{"formula": "SiH2(NHtBu)2 adsorbed on bare MgO(100)", "case": "associative (non-dissociative) adsorption at 0.71 nm⁻²", "xc": "RPBE-D3//r2SCAN+rVV10", "remark": "not checked against measurements", "ΔE_ads (negative means binding) [eV]": -1.93}
{"formula": "HCHO adsorbed on Mo(110) precovered with 10.7 O per nm²", "case": "1.12 nm² cell", "xc": "RPBE//rev-vdW-DF2", "remark": "the same calculation in rev-vdW-DF2 missed its lab check on clean surfaces; the layer has a lower arrangement that the search missed", "binding energy to the surface (negative if bound) [eV]": -1.12}